Computed values

With PBEsol on rescaled r2SCAN geometries, we obtain for (111) cleavage with Au replacing Ir atoms at the fracture plane in Ir (iridium) in Fm-3m, no. 225 (3.91 Au per nm² or 1 per 4 primitive cells of the plane, neutral cell, cut between atomic planes 2.22 Å apart) (remark: not checked against measurements) a W_sep(with Au) − W_sep(pure) per Au atom for rigid cleavage of -1.13 eV, a rigid-block cohesive strength estimated at the separation of maximum traction in r2SCAN of 38.4 GPa and a relative change in maximum cleavage stress with respect to the pristine crystal, estimated at the separation where the r²SCAN traction peaks of -14.1 %.